When a surface Rh atom (bonded to H and 9 Rh, and to C of the adsorbate; level with the adsorbate-free surface's top heavy atom; one of 2 alike) beside reacted GaEt3 (split into C2H5Ga (on Rh) and 2 × C2H5 (on Rh)) on clean Rh(111) (surface coverage 1.01 nm⁻²) is calculated with r2SCAN on r2SCAN+rVV10 geometries (remark: other products may be lower), the ground-state QTAIM charge of Rh is 0.03 e, the Rh Bader charge (core-hole state, incl. hole charge) is -0.09 e and the spread of the Rh 3d5/2 initial-state shifts across like atoms (highest minus lowest) is 0.08 eV.